Relaxed structures from a DFT study of these cases:
- an S vacancy with added 2 H near the interface of amorphous HfO2 on monolayer MoS2
- an S vacancy near the interface of amorphous HfO2 on monolayer MoS2

They can include metastable forms and reference structures, such as a clean host or a free molecule. Learned potentials proposed many of the starting structures, and made any amorphous part.

A periodic cell (H10Hf46Mo16O96S31, charge -1, net moment 1 μB), relaxed in r2SCAN+rVV10:
199
Lattice="12.6898 0 0 0 10.9897 0 0 0 19.6023" pbc="T T T"
S 1.322 1.436 1.524
S 4.511 1.417 1.538
S 7.715 1.439 1.47
S 10.883 1.438 1.549
S 2.894 4.182 1.544
S 6.08 4.151 1.519
S 9.278 4.152 1.535
S 12.44 4.176 1.528
S 1.356 6.925 1.534
S 7.673 6.89 1.51
S 10.867 6.904 1.501
S 6.094 9.613 1.516
S 2.951 9.681 1.528
S 9.285 9.682 1.52
S 12.482 9.678 1.509
S 4.49 6.924 1.573
Mo 6.166 0.463 3.036
Mo 10.886 8.743 3.042
Mo 9.269 0.522 3.067
Mo 12.454 0.503 3.095
Mo 2.896 0.56 3.066
Mo 4.456 3.248 3.063
Mo 7.675 3.234 3.07
Mo 1.317 3.263 3.101
Mo 10.863 3.269 3.105
Mo 2.92 5.996 3.113
Mo 6.096 5.977 3.083
Mo 9.265 5.997 3.064
Mo 12.45 6.01 3.08
Mo 7.681 8.724 3.061
Mo 1.369 8.758 3.079
Mo 4.529 8.762 3.11
H 3.778 1.838 4.095
H 5.182 1.017 4.289
S 7.667 1.415 4.626
S 6.063 4.11 4.626
S 9.25 4.176 4.637
S 7.684 6.905 4.626
S 10.843 6.923 4.604
S 9.284 9.638 4.571
S 12.465 9.64 4.61
S 2.954 9.73 4.644
S 6.125 9.672 4.644
S 1.333 1.423 4.653
S 10.835 1.417 4.651
S 2.931 4.152 4.674
S 12.439 4.199 4.656
S 1.347 6.931 4.655
S 4.529 6.911 4.652
H 9.005 10.138 6.664
H 11.317 7.459 6.901
H 8.999 3.42 7.143
O 2.501 2.062 7.242
O 11.909 10.693 7.286
O 12.059 2.6 7.363
H 6.29 5.45 7.405
O 12.156 7.534 7.376
O 9.154 10.792 7.359
Hf 10.72 1.216 7.524
O 1.588 4.78 7.621
O 6.696 6.319 7.561
O 3.641 6.636 7.637
O 5.327 3.892 7.798
O 4.307 9.806 7.829
O 8.934 2.838 7.921
O 1.905 9.793 7.98
Hf 3.099 0.53 8.317
O 5.171 1.104 8.254
Hf 1.043 2.869 8.347
Hf 3.592 4.743 8.264
O 11.017 5.004 8.354
Hf 12.659 9.308 8.411
O 7.563 8.986 8.484
Hf 0.1 5.838 8.567
Hf 3.255 8.234 8.643
Hf 6.592 2.607 8.651
Hf 5.981 10.225 8.844
O 1.3 7.521 9.075
O 7.499 0.688 9.248
O 1.044 1.125 9.303
Hf 7.199 7.053 9.265
O 10.455 0.743 9.432
O 9.113 6.446 9.427
O 10.709 8.865 9.419
Hf 9.102 10.076 9.4
O 2.982 3.217 9.589
O 7.471 4.426 9.564
Hf 9.605 4.414 9.61
O 5.296 8.097 9.583
O 0.595 4.274 9.915
O 3.698 5.575 10.155
O 3.171 0.196 10.324
O 12.188 6.561 10.448
O 0.445 9.718 10.368
O 5.95 2.553 10.519
O 11.123 3.209 10.583
O 3.059 8.309 10.777
O 5.792 10.587 10.779
Hf 10.213 7.369 10.943
O 8.442 8.553 10.854
O 8.56 2.668 11.006
O 6.503 6.242 11.105
Hf 1.169 0.536 11.195
Hf 0.878 7.946 11.183
Hf 10.312 1.582 11.313
Hf 4.619 6.981 11.308
O 8.878 10.946 11.314
Hf 7.106 1.079 11.424
Hf 2.932 4.022 11.439
O 10.255 5.354 11.386
Hf 6.844 4.177 11.556
Hf 12.199 4.693 11.637
Hf 4.039 10.201 11.857
O 1.51 5.467 11.968
O 1.792 2.321 12.094
O 11.643 8.279 12.133
O 12.049 0.778 12.197
O 4.88 4.281 12.274
O 5.247 8.62 12.489
O 2.078 10.264 12.496
Hf 8.265 9.316 12.764
O 6.863 2.454 13.038
O 8.201 4.698 13.032
O 9.287 7.412 12.993
O 1.514 7.909 13.043
O 4.546 0.637 13.054
O 3.763 6.577 13.152
O 7.144 10.901 13.184
O 9.814 1.715 13.297
O 12.318 3.603 13.37
O 9.962 9.853 13.521
O 2.787 4.051 13.681
O 12.204 6.177 13.659
Hf 1.796 6.098 13.998
Hf 11.189 0.38 14.138
Hf 1.333 2.619 14.142
Hf 11.067 7.963 14.067
O 6.033 5.982 14.192
Hf 8.545 3.039 14.285
Hf 5.044 7.78 14.341
Hf 4.648 4.498 14.447
Hf 8.069 6.308 14.395
O 7.203 8.34 14.399
Hf 1.612 9.476 14.39
Hf 5.909 0.909 14.453
O 12.264 9.612 14.551
O 1.72 0.563 14.668
O 3.565 9.118 14.841
O 4.797 2.529 15.127
O 10.011 6.193 15.138
Hf 11.579 4.803 15.178
O 12.455 1.783 15.344
O 0.949 4.588 15.327
O 1.369 7.558 15.388
O 7.537 1.812 15.542
O 10.199 3.293 15.46
O 7.824 4.552 15.509
O 3.444 5.851 15.482
O 5.72 10.313 15.654
O 10.195 0.558 15.809
O 9.942 8.732 15.875
O 2.274 2.619 16.105
O 12.001 6.571 16.423
O 5.258 7.82 16.369
O 7.867 6.951 16.474
O 5.304 4.532 16.588
Hf 7.095 8.913 16.602
O 1.651 9.7 16.647
Hf 1.291 0.744 16.716
Hf 3.908 9.537 16.851
Hf 11.237 2.111 17.039
Hf 4.245 2.486 17.093
Hf 10.183 7.137 17.115
O 8.092 10.553 17.148
O 11.845 4.11 17.16
O 3.355 0.555 17.286
Hf 1.238 4.01 17.297
Hf 7.218 5.093 17.333
Hf 0.836 7.755 17.258
O 12.086 0.144 17.401
Hf 10.271 10.21 17.358
Hf 7.759 1.573 17.517
Hf 3.819 6.017 17.454
O 1.639 5.949 17.849
O 3.074 7.94 17.796
O 5.811 1.593 17.905
O 11.613 8.494 17.933
O 0.555 2.236 18.005
O 3.263 4.025 18.04
O 7.854 3.457 18.128
O 5.659 9.478 18.131
O 9.763 1.288 18.189
O 9.182 5.681 18.223
O 8.952 8.535 18.243
O 5.687 6.096 18.507
H 5.844 10.338 18.539
H 9.55 4.919 18.686
H 5.84 6.795 19.154
H 8.831 8.402 19.19

A periodic cell (H10Hf46Mo16O96S31, charge -2), relaxed in r2SCAN+rVV10:
199
Lattice="12.6898 0 0 0 10.9897 0 0 0 19.6023" pbc="T T T"
S 4.483 1.444 1.528
S 1.305 1.48 1.514
S 7.699 1.472 1.479
S 10.871 1.477 1.548
S 2.914 4.186 1.548
S 6.129 4.208 1.499
S 9.313 4.198 1.521
S 12.471 4.193 1.539
S 1.362 6.929 1.52
S 7.684 6.95 1.499
S 10.882 6.936 1.491
S 2.948 9.657 1.486
S 6.09 9.696 1.526
S 9.282 9.727 1.507
S 12.48 9.712 1.495
S 4.495 6.95 1.554
Mo 6.122 0.557 3.024
Mo 4.564 3.296 3.034
Mo 7.708 3.3 3.049
Mo 7.676 8.782 3.048
Mo 10.887 8.78 3.026
Mo 2.857 0.504 3.057
Mo 12.447 0.536 3.085
Mo 9.259 0.56 3.063
Mo 1.347 3.272 3.119
Mo 10.877 3.309 3.107
Mo 2.932 6.006 3.097
Mo 6.113 6.025 3.067
Mo 9.282 6.041 3.054
Mo 12.463 6.032 3.076
Mo 1.367 8.765 3.058
Mo 4.519 8.787 3.088
H 5.188 1.851 4.028
H 3.805 1.115 4.31
S 1.334 1.426 4.644
S 7.653 1.465 4.623
S 6.115 4.189 4.624
S 9.266 4.224 4.632
S 1.36 6.942 4.642
S 4.533 6.94 4.629
S 7.693 6.962 4.613
S 10.855 6.963 4.593
S 2.936 9.697 4.637
S 9.279 9.676 4.556
S 12.467 9.665 4.59
S 6.09 9.76 4.631
S 10.829 1.451 4.652
S 3.005 4.135 4.656
S 12.461 4.225 4.659
H 8.975 10.123 6.644
H 11.389 7.437 6.797
H 8.966 3.39 7.129
O 2.499 2.045 7.257
O 11.902 10.675 7.297
O 12.038 2.581 7.391
H 6.282 5.425 7.369
O 12.167 7.509 7.37
O 9.144 10.753 7.359
Hf 10.701 1.193 7.494
O 1.571 4.751 7.626
O 6.682 6.289 7.563
O 3.632 6.602 7.639
O 5.318 3.856 7.798
O 4.293 9.775 7.834
O 8.912 2.82 7.917
O 1.893 9.762 7.986
Hf 3.579 4.707 8.244
Hf 3.088 0.501 8.314
O 5.159 1.073 8.257
Hf 1.032 2.842 8.352
O 11.005 4.979 8.358
Hf 12.647 9.281 8.405
O 7.551 8.954 8.486
Hf 6.583 2.576 8.643
Hf 0.087 5.813 8.559
Hf 3.243 8.201 8.64
Hf 5.97 10.195 8.837
O 1.291 7.487 9.084
O 7.486 0.656 9.245
O 1.037 1.095 9.305
Hf 7.186 7.021 9.26
O 10.427 0.726 9.416
O 9.099 6.416 9.426
O 10.7 8.838 9.422
Hf 9.092 10.049 9.39
O 2.974 3.192 9.591
O 7.457 4.398 9.566
Hf 9.591 4.384 9.605
O 5.284 8.063 9.581
O 0.588 4.247 9.922
O 3.683 5.549 10.145
O 3.163 0.17 10.323
O 12.171 6.533 10.443
O 0.435 9.687 10.368
O 5.942 2.52 10.516
O 11.11 3.183 10.583
O 3.049 8.283 10.775
O 5.782 10.553 10.776
Hf 10.2 7.342 10.94
O 8.43 8.524 10.854
O 8.546 2.636 11.003
O 6.491 6.211 11.104
Hf 1.16 0.506 11.193
Hf 0.865 7.914 11.181
Hf 10.299 1.55 11.302
Hf 4.607 6.948 11.3
O 8.865 10.915 11.31
Hf 7.094 1.048 11.421
Hf 2.913 4.003 11.43
O 10.24 5.327 11.384
Hf 6.83 4.145 11.553
Hf 12.183 4.668 11.633
Hf 4.029 10.168 11.853
O 1.492 5.451 11.966
O 1.778 2.293 12.092
O 11.631 8.247 12.132
O 12.036 0.749 12.189
O 4.863 4.248 12.266
O 5.235 8.588 12.485
O 2.07 10.237 12.497
Hf 8.25 9.284 12.762
O 6.85 2.421 13.037
O 8.191 4.663 13.028
O 9.275 7.382 12.992
O 1.503 7.885 13.042
O 4.539 0.598 13.055
O 3.746 6.545 13.14
O 7.133 10.871 13.186
O 9.8 1.685 13.29
O 12.306 3.579 13.366
O 9.948 9.822 13.516
O 2.769 4.027 13.677
O 12.191 6.151 13.659
Hf 1.781 6.073 13.997
Hf 11.174 0.352 14.133
Hf 1.318 2.593 14.139
Hf 11.052 7.935 14.068
O 6.02 5.947 14.176
Hf 8.529 3.004 14.288
Hf 5.026 7.743 14.335
Hf 4.632 4.468 14.441
Hf 8.054 6.275 14.391
O 7.187 8.305 14.393
Hf 1.602 9.449 14.39
Hf 5.899 0.876 14.459
O 12.251 9.585 14.544
O 1.705 0.537 14.662
O 3.555 9.092 14.84
O 4.779 2.496 15.116
O 9.998 6.162 15.135
Hf 11.565 4.776 15.177
O 12.438 1.755 15.334
O 0.935 4.563 15.326
O 1.352 7.532 15.386
O 7.524 1.779 15.549
O 10.187 3.264 15.452
O 7.807 4.521 15.501
O 3.436 5.832 15.47
O 5.705 10.288 15.67
O 10.181 0.525 15.801
O 9.927 8.7 15.87
O 2.253 2.593 16.099
O 11.987 6.544 16.421
O 5.245 7.785 16.353
O 7.855 6.914 16.465
O 5.29 4.503 16.569
Hf 7.086 8.871 16.61
O 1.639 9.674 16.642
Hf 1.277 0.717 16.711
Hf 3.905 9.514 16.852
Hf 11.22 2.081 17.035
Hf 4.228 2.465 17.087
Hf 10.17 7.109 17.117
O 8.079 10.519 17.133
O 11.828 4.082 17.153
O 3.342 0.528 17.275
Hf 1.222 3.984 17.297
Hf 7.209 5.057 17.332
Hf 0.824 7.731 17.259
O 12.073 0.114 17.386
Hf 3.808 5.993 17.45
Hf 10.255 10.183 17.361
Hf 7.735 1.532 17.532
O 1.624 5.925 17.837
O 3.058 7.912 17.778
O 5.79 1.591 17.897
O 11.596 8.47 17.923
O 0.533 2.206 17.991
O 3.247 4.005 18.023
O 7.865 3.421 18.104
O 5.654 9.375 18.136
O 9.752 1.243 18.179
O 9.162 5.658 18.218
O 8.932 8.506 18.237
O 5.673 6.055 18.489
H 9.52 4.929 18.741
H 5.852 10.119 18.721
H 5.805 6.673 19.22
H 8.802 8.367 19.183

A periodic cell (H10Hf46Mo16O96S31, charge -2), relaxed in r2SCAN+rVV10:
199
Lattice="12.6898 0 0 0 10.9897 0 0 0 19.6023" pbc="T T T"
S 4.45 1.409 1.492
S 7.665 1.42 1.461
S 9.246 4.147 1.532
S 2.808 4.173 1.51
S 6.071 4.154 1.467
S 12.39 4.162 1.535
S 1.29 6.926 1.513
S 4.438 6.9 1.521
S 7.643 6.898 1.488
S 10.819 6.907 1.499
S 6.044 9.61 1.5
S 2.9 9.661 1.52
S 9.241 9.693 1.519
S 12.429 9.691 1.512
S 1.294 1.424 1.555
S 10.838 1.435 1.572
Mo 6.073 0.459 2.998
Mo 4.43 3.281 2.996
Mo 6.053 5.968 3.044
Mo 7.633 8.724 3.043
Mo 10.836 8.745 3.042
Mo 2.902 0.505 3.074
Mo 9.208 0.525 3.076
Mo 12.415 0.503 3.109
Mo 7.627 3.235 3.051
Mo 1.274 3.262 3.107
Mo 10.814 3.268 3.118
Mo 2.868 5.987 3.074
Mo 9.218 5.996 3.057
Mo 12.397 6.004 3.075
Mo 1.317 8.748 3.068
Mo 4.476 8.717 3.069
H 4.631 0.642 4.052
H 3.898 1.958 4.07
S 7.544 1.42 4.623
S 6.012 4.102 4.597
S 2.911 4.154 4.637
S 9.188 4.176 4.633
S 1.307 6.915 4.634
S 4.484 6.885 4.611
S 7.622 6.901 4.603
S 10.793 6.922 4.603
S 9.222 9.636 4.566
S 12.421 9.634 4.609
S 2.913 9.677 4.641
S 6.062 9.664 4.614
S 1.333 1.402 4.651
S 10.778 1.416 4.671
S 12.398 4.2 4.66
H 8.982 10.128 6.644
H 11.387 7.442 6.809
H 8.973 3.391 7.126
O 2.517 2.059 7.259
O 11.921 10.687 7.301
O 12.051 2.588 7.389
H 6.292 5.435 7.372
O 12.174 7.517 7.369
O 9.162 10.754 7.36
Hf 10.714 1.2 7.493
O 1.587 4.76 7.626
O 6.692 6.298 7.567
O 3.646 6.609 7.646
O 5.33 3.866 7.805
O 4.308 9.785 7.833
O 8.923 2.827 7.919
O 1.908 9.772 7.987
Hf 3.103 0.511 8.314
O 5.174 1.082 8.259
Hf 1.044 2.851 8.35
Hf 3.593 4.714 8.256
O 11.018 4.988 8.355
Hf 12.662 9.289 8.404
O 7.564 8.961 8.486
Hf 6.598 2.585 8.642
Hf 0.101 5.822 8.558
Hf 3.257 8.212 8.64
Hf 5.984 10.202 8.839
O 1.304 7.497 9.081
O 7.501 0.663 9.246
O 1.054 1.106 9.305
Hf 7.201 7.028 9.263
O 10.44 0.732 9.416
O 9.115 6.425 9.426
O 10.715 8.845 9.422
Hf 9.107 10.055 9.389
O 2.986 3.2 9.598
O 7.473 4.408 9.567
Hf 9.606 4.392 9.603
O 5.299 8.074 9.583
O 0.597 4.256 9.917
O 3.702 5.554 10.154
O 3.178 0.178 10.324
O 12.189 6.541 10.444
O 0.45 9.697 10.367
O 5.958 2.529 10.516
O 11.125 3.19 10.582
O 3.063 8.291 10.774
O 5.797 10.562 10.777
Hf 10.216 7.348 10.939
O 8.446 8.53 10.854
O 8.562 2.644 11.001
O 6.505 6.22 11.107
Hf 1.176 0.515 11.193
Hf 0.88 7.925 11.18
Hf 10.315 1.557 11.3
Hf 4.623 6.96 11.301
O 8.88 10.922 11.31
Hf 7.11 1.056 11.419
Hf 2.936 4.008 11.44
O 10.257 5.334 11.383
Hf 6.848 4.153 11.555
Hf 12.2 4.674 11.632
Hf 4.044 10.18 11.856
O 1.51 5.451 11.968
O 1.796 2.3 12.096
O 11.647 8.256 12.132
O 12.052 0.757 12.187
O 4.884 4.251 12.274
O 5.25 8.599 12.487
O 2.084 10.245 12.496
Hf 8.268 9.293 12.761
O 6.87 2.428 13.037
O 8.208 4.672 13.029
O 9.293 7.39 12.992
O 1.52 7.89 13.041
O 4.554 0.613 13.054
O 3.765 6.552 13.142
O 7.149 10.878 13.183
O 9.817 1.694 13.289
O 12.323 3.586 13.367
O 9.965 9.832 13.516
O 2.789 4.035 13.682
O 12.21 6.16 13.663
Hf 1.798 6.08 13.998
Hf 11.191 0.362 14.132
Hf 1.336 2.6 14.141
Hf 11.069 7.943 14.067
O 6.039 5.957 14.18
Hf 8.548 3.012 14.288
Hf 5.045 7.753 14.337
Hf 4.652 4.478 14.446
Hf 8.074 6.284 14.392
O 7.206 8.314 14.394
Hf 1.616 9.456 14.39
Hf 5.917 0.886 14.456
O 12.268 9.594 14.541
O 1.724 0.544 14.663
O 3.569 9.096 14.837
O 4.798 2.505 15.12
O 10.017 6.171 15.136
Hf 11.584 4.783 15.18
O 12.457 1.763 15.336
O 0.954 4.57 15.329
O 1.365 7.539 15.386
O 7.542 1.787 15.548
O 10.205 3.271 15.454
O 7.827 4.53 15.502
O 3.454 5.842 15.474
O 5.723 10.291 15.655
O 10.2 0.534 15.8
O 9.951 8.707 15.868
O 2.274 2.6 16.102
O 12.005 6.544 16.431
O 5.262 7.795 16.358
O 7.875 6.925 16.467
O 5.311 4.513 16.57
Hf 7.101 8.882 16.605
O 1.655 9.681 16.642
Hf 1.296 0.724 16.713
Hf 3.918 9.52 16.848
Hf 11.24 2.087 17.036
Hf 4.248 2.468 17.089
Hf 10.189 7.117 17.119
O 8.097 10.527 17.128
O 11.849 4.085 17.155
O 3.361 0.534 17.273
Hf 1.243 3.99 17.3
Hf 7.229 5.066 17.333
Hf 0.842 7.736 17.262
O 12.092 0.122 17.386
Hf 10.275 10.189 17.357
Hf 7.758 1.541 17.532
Hf 3.828 6.001 17.453
O 1.647 5.93 17.839
O 3.075 7.921 17.78
O 5.81 1.585 17.896
O 11.616 8.478 17.924
O 0.556 2.212 17.996
O 3.271 4.01 18.025
O 7.879 3.428 18.104
O 5.667 9.42 18.123
O 9.771 1.251 18.179
O 9.184 5.66 18.217
O 8.954 8.516 18.235
O 5.698 6.069 18.484
H 5.857 10.214 18.642
H 9.542 4.928 18.736
H 5.837 6.676 19.223
H 8.83 8.403 19.186

A periodic cell (H10Hf46Mo16O96S31, charge +2), relaxed in r2SCAN+rVV10:
199
Lattice="12.6898 0 0 0 10.9897 0 0 0 19.6023" pbc="T T T"
S 4.367 1.489 1.412
S 2.785 9.756 1.446
S 1.196 1.457 1.477
S 7.529 1.465 1.475
S 10.717 1.486 1.549
S 2.798 4.231 1.477
S 5.936 4.222 1.462
S 9.142 4.211 1.522
S 12.3 4.22 1.502
S 1.206 6.981 1.484
S 4.357 6.993 1.499
S 7.538 6.983 1.488
S 10.718 6.963 1.486
S 12.31 9.736 1.479
S 5.965 9.765 1.489
S 9.13 9.758 1.516
Mo 2.838 0.592 2.98
Mo 5.898 0.606 3.002
Mo 1.224 3.306 3.035
Mo 4.371 3.263 2.986
Mo 7.512 3.301 3.034
Mo 2.795 6.061 3.049
Mo 5.945 6.059 3.036
Mo 9.117 6.062 3.049
Mo 12.317 6.062 3.048
Mo 1.216 8.82 3.03
Mo 4.371 8.848 3.028
Mo 7.524 8.818 3.045
Mo 10.732 8.801 3.031
Mo 12.308 0.546 3.073
Mo 9.104 0.576 3.079
Mo 10.726 3.317 3.096
S 1.268 1.472 4.551
S 7.44 1.497 4.607
S 2.837 4.173 4.584
S 5.912 4.18 4.571
S 9.097 4.232 4.615
S 12.339 4.241 4.615
S 1.226 6.984 4.603
S 4.377 7.004 4.59
S 7.521 6.983 4.597
S 10.71 6.971 4.588
S 9.124 9.692 4.571
S 12.323 9.687 4.585
S 2.826 9.795 4.577
S 5.912 9.794 4.595
S 10.7 1.469 4.651
H 2.219 1.912 6.318
H 9.008 10.136 6.673
H 11.274 7.368 6.951
H 5.091 1.268 7.118
O 2.571 2.035 7.22
H 9.079 3.435 7.167
O 11.963 10.652 7.29
O 12.17 2.532 7.391
H 6.344 5.428 7.363
O 12.138 7.47 7.373
O 9.199 10.78 7.368
Hf 10.783 1.18 7.529
O 6.761 6.284 7.547
O 3.694 6.554 7.629
O 1.641 4.697 7.661
O 5.417 3.809 7.801
O 9.003 2.844 7.938
O 4.298 9.791 7.894
O 1.903 9.716 7.962
O 5.21 1.104 8.066
Hf 3.671 4.674 8.287
Hf 2.974 0.364 8.414
O 11.086 4.938 8.354
Hf 12.621 9.232 8.428
Hf 1.022 2.903 8.537
O 7.608 8.935 8.481
Hf 0.141 5.822 8.566
Hf 3.291 8.14 8.645
Hf 6.802 2.693 8.711
Hf 6.03 10.105 8.853
O 1.336 7.482 9.05
O 7.46 0.654 9.21
O 1.111 1.047 9.29
Hf 7.264 6.969 9.277
O 10.492 0.719 9.43
O 9.197 6.431 9.417
O 10.741 8.854 9.418
Hf 9.132 10.056 9.405
O 2.993 3.128 9.564
Hf 9.685 4.407 9.642
O 7.529 4.466 9.567
O 5.348 8.043 9.558
O 0.61 4.26 9.965
O 3.766 5.487 10.156
O 3.221 0.126 10.339
O 12.225 6.543 10.437
O 0.49 9.671 10.355
O 5.982 2.546 10.489
O 11.166 3.188 10.62
O 3.101 8.233 10.759
O 5.798 10.545 10.754
O 8.565 2.633 10.922
O 8.482 8.527 10.852
Hf 10.254 7.353 10.97
O 6.548 6.207 11.121
Hf 1.175 0.472 11.241
Hf 0.92 7.904 11.194
Hf 10.328 1.556 11.32
Hf 4.659 6.929 11.322
O 8.88 10.934 11.296
Hf 7.101 1.043 11.424
O 10.295 5.343 11.41
Hf 2.984 3.956 11.474
Hf 6.881 4.151 11.6
Hf 12.229 4.687 11.721
Hf 4.089 10.152 11.912
O 1.566 5.41 11.974
O 1.829 2.264 12.083
O 11.692 8.253 12.138
O 12.068 0.727 12.183
O 4.924 4.234 12.289
O 5.293 8.572 12.481
O 2.111 10.213 12.493
Hf 8.293 9.28 12.773
O 4.614 0.639 13.014
O 6.915 2.425 13.022
O 8.255 4.658 13.037
O 9.329 7.383 12.998
O 1.552 7.862 13.047
O 3.803 6.535 13.145
O 7.165 10.863 13.173
O 9.841 1.69 13.287
O 12.355 3.538 13.386
O 9.992 9.822 13.516
O 12.231 6.111 13.622
O 2.839 3.993 13.679
Hf 1.849 6.054 14.008
Hf 11.104 7.929 14.08
Hf 11.213 0.347 14.152
Hf 1.38 2.567 14.164
O 6.075 5.93 14.186
Hf 8.589 3.008 14.308
Hf 5.085 7.729 14.349
Hf 8.11 6.275 14.407
O 7.236 8.301 14.397
Hf 1.644 9.427 14.407
Hf 5.955 0.874 14.469
Hf 4.695 4.449 14.476
O 12.295 9.583 14.55
O 1.764 0.52 14.666
O 3.615 9.094 14.812
O 4.837 2.478 15.144
O 10.05 6.15 15.136
Hf 11.619 4.762 15.19
O 0.993 4.546 15.326
O 12.497 1.736 15.357
O 1.417 7.513 15.386
O 7.571 1.77 15.538
O 10.24 3.251 15.473
O 7.857 4.517 15.517
O 3.489 5.812 15.479
O 5.757 10.281 15.658
O 10.226 0.524 15.818
O 9.986 8.695 15.876
O 2.314 2.574 16.114
O 12.042 6.548 16.391
O 5.293 7.781 16.366
O 7.905 6.919 16.477
O 5.338 4.492 16.602
Hf 7.136 8.881 16.599
O 1.689 9.655 16.637
Hf 1.326 0.7 16.724
Hf 3.946 9.497 16.843
Hf 11.277 2.074 17.053
Hf 4.282 2.431 17.113
Hf 10.225 7.096 17.115
O 11.886 4.078 17.167
O 8.132 10.514 17.155
O 3.388 0.507 17.301
Hf 1.28 3.969 17.302
Hf 7.25 5.06 17.34
Hf 0.874 7.713 17.261
O 12.122 0.103 17.414
Hf 10.309 10.168 17.365
Hf 7.799 1.537 17.516
Hf 3.854 5.977 17.459
O 3.114 7.903 17.799
O 5.853 1.533 17.918
O 1.677 5.909 17.857
O 11.659 8.441 17.943
O 0.592 2.198 18.016
O 7.868 3.421 18.148
O 3.304 3.981 18.054
O 5.701 9.434 18.131
O 9.797 1.254 18.202
O 9.22 5.641 18.224
O 9.005 8.497 18.253
O 5.72 6.094 18.514
H 5.885 10.314 18.498
H 9.6 4.858 18.64
H 5.887 6.901 19.017
H 8.879 8.315 19.19
